Simulation summary

1. tetragonal rutile O₂Sn, nearest-neighbor Zn_Sn–N_O pair, charge state +3, C1 symmetry: r²SCAN mean distance from N to 2 O neighbours (for the defect's N) 1.267 Å, net spin moment 0 μB
2. HfZrO4 in Pc, Al on Hf's site next to N on O's site, polar orthorhombic phase, Hf and Zr in alternate (001) planes, charge +3, at a 3-fold site of O, C1 symmetry: RPBE at r²SCAN's lattice mean distance from N to 2 O neighbours (for the defect's N) 1.357 Å, mean distance from Al to 3 O neighbours (for the defect's Al) 1.833 Å